Computed values

1. bare Ni(111), ordered monolayer of the amine C4H11N (R-NH2 → RNH2*, R = butyl), 4.81 molecules per nm², 1 per cell: rev-vdW-DF2 (remark: this kind of calculation missed its lab check) monolayer thickness (from the uncoated surface's top atom to the molecules', not counting H) 6.6 Å
2. unpassivated (110) face of rutile-structured SnO$_2$, ordered monolayer of the phosphonic acid C4H11O3P (R-PO(OH)2 → RPO3H* + H*, R = butyl, H* on a surface anion), Γ = 2.33 molecules nm⁻², 1/cell: rev-vdW-DF2 (remark: this kind of calculation missed its lab check; sensitive to the slab's thickness; protons moved, so the layer isn't quite the equation's product) monolayer thickness (from the uncoated surface's top atom to the molecules', not counting H) 3.3 Å
3. bare Pt(111) surface, ordered monolayer of the carboxylic acid C13H23F3O2 (R-COOH → RCOO* + ½ H2, R = 12,12,12-trifluorododecyl), Γ = 5 molecules nm⁻², 1/cell: rev-vdW-DF2 (remark: this kind of calculation missed its lab check) monolayer thickness (from the uncoated surface's top atom to the molecules', not counting H) 17.3 Å
4. bare Ta(110) surface, ordered monolayer of the phosphonic acid C10H6F17O3P (R-PO(OH)2 → RPO3* + H2, R = 1H,1H,2H,2H-perfluorodecyl), Γ = 2.61 molecules nm⁻², 1/cell: rev-vdW-DF2 (remark: this kind of calculation missed its lab check) monolayer thickness (from the uncoated surface's top atom to the molecules', not counting H) 12.3 Å
5. bare Au(111), ordered monolayer of the alkyne C12H5F17 (R-C≡CH → RCC* + ½ H2, R = 1H,1H,2H,2H-perfluorodecyl), 2.29 molecules per nm², 1 per cell: rev-vdW-DF2 (remark: this kind of calculation missed its lab check; without the herringbone reconstruction) monolayer thickness (from the uncoated surface's top atom to the molecules', not counting H) 10.2 Å
6. bare Nb(110) surface, ordered monolayer of the carboxylic acid C7H6O2 (R-COOH → RCOO* + ½ H2, R = phenyl), Γ = 4.34 molecules nm⁻², 2/cell: rev-vdW-DF2 (remark: this kind of calculation missed its lab check; a carboxylate has bent over, and binds through its carbon too) monolayer thickness (from the uncoated surface's top atom to the molecules', not counting H) 6.0 Å
7. bare Ag(111) surface, ordered monolayer of the amine C8H19N (R-NH2 → RNH2*, R = octyl), Γ = 3.97 molecules nm⁻², 2/cell: rev-vdW-DF2 (remark: this kind of calculation missed its lab check; not every molecule is bonded to the surface) monolayer thickness (from the uncoated surface's top atom to the molecules', not counting H) 10.0 Å
8. bare NiAl(110), ordered monolayer of the thiol C12H26S (R-SH → RS* + ½ H2, R = dodecyl), 3.46 molecules per nm², 2 per cell: rev-vdW-DF2 (remark: this kind of calculation missed its lab check) monolayer thickness (from the uncoated surface's top atom to the molecules', not counting H) 10.7 Å
9. adsorbate-free monoclinic HfO$_2$(001) surface, ordered monolayer of the phosphonic acid C6H6F9O3P (R-PO(OH)2 → RPO3H* + H*, R = 1H,1H,2H,2H-perfluorohexyl, H* on a surface anion), Γ = 1.9 molecules nm⁻², 1/cell: rev-vdW-DF2 (remark: this kind of calculation missed its lab check; protons moved, so the layer isn't quite the equation's product; includes a rearrangement of the surface) monolayer thickness (from the uncoated surface's top atom to the molecules', not counting H) 5.3 Å
10. adsorbate-free monoclinic ZrO$_2$(001) surface, ordered monolayer of the sulfonic acid C4H10O3S (R-SO3H → RSO3* + H*, R = butyl, H* on a surface anion), Γ = 3.73 molecules nm⁻², 1/cell: rev-vdW-DF2 (remark: this kind of calculation missed its lab check) monolayer thickness (from the uncoated surface's top atom to the molecules', not counting H) 5.6 Å
11. bare Ir(111) surface, ordered monolayer of the alcohol C12H26O (R-OH → RO* + ½ H2, R = dodecyl), Γ = 3.93 molecules nm⁻², 1/cell: rev-vdW-DF2 (remark: this kind of calculation missed its lab check) monolayer thickness (from the uncoated surface's top atom to the molecules', not counting H) 11.9 Å
12. bare Al(111) surface, ordered monolayer of the phosphonic acid C12H24F3O3P (R-PO(OH)2 → RPO3H* + ½ H2, R = 12,12,12-trifluorododecyl), Γ = 3.63 molecules nm⁻², 1/cell: rev-vdW-DF2 (remark: this kind of calculation missed its lab check) monolayer thickness (from the uncoated surface's top atom to the molecules', not counting H) 14.3 Å
13. diamond(111) with complete H termination of the top C atoms, one H each, ordered monolayer of the alkene C14H28 (C-H* + R-CH=CH2 → C-CH2CH2R*, R = dodecyl), Γ = 3.65 molecules nm⁻², 1/cell: rev-vdW-DF2 (remark: this kind of calculation missed its lab check) monolayer thickness (from the uncoated surface's top atom to the molecules', not counting H) 12.6 Å
14. bare W(110) surface, ordered monolayer of the sulfonic acid C18H38O3S (R-SO3H → RSO3* + ½ H2, R = octadecyl), Γ = 4.72 molecules nm⁻², 1/cell: rev-vdW-DF2 (remark: this kind of calculation missed its lab check) monolayer thickness (from the uncoated surface's top atom to the molecules', not counting H) 22.2 Å
15. bare Re(0001) surface, ordered monolayer of the amine C12H27N (R-NH2 → RNH2*, R = dodecyl), Γ = 4.36 molecules nm⁻², 2/cell: rev-vdW-DF2 (remark: this kind of calculation missed its lab check) monolayer thickness (from the uncoated surface's top atom to the molecules', not counting H) 14.0 Å
16. pristine (100) face of MgO, ordered monolayer of the carboxylic acid C7H6O2 (R-COOH → RCOO* + H*, R = phenyl, H* on a surface anion), Γ = 4.55 molecules nm⁻², 2/cell: rev-vdW-DF2 (remark: this kind of calculation missed its lab check) monolayer thickness (from the uncoated surface's top atom to the molecules', not counting H) 6.9 Å